Computed values

crystal & space group & functional & specific heat capacity at constant volume c$_V$ (T = 298 K) [J g⁻¹ K⁻¹] \\
\hline
monoclinic EuTiO$_3$Cl & C2/m, No. 12 & r²SCAN & 0.427 \\
hexagonal KCa(CO$_3$)F & P$\bar{6}$m2, No. 187 & r²SCAN & 0.803 \\